Simulation summary

Calculations on tetragonal Ti3Cu2Al2 in I4mm ((001) in-plane biaxial strain of -1.5%) with EAM (force field) yield a strain energy Es of 1.481 meV atom⁻¹ and an average in-plane stress (tensile positive) of -1.107 GPa. With PBE+D3(BJ), we obtain for AlB5N6 in P-62m (+4.5% biaxial strain in the (0001) plane, other dimensions held) a strain energy Es of 104.0 meV atom⁻¹ and an average in-plane stress (tensile positive) of 36.01 GPa.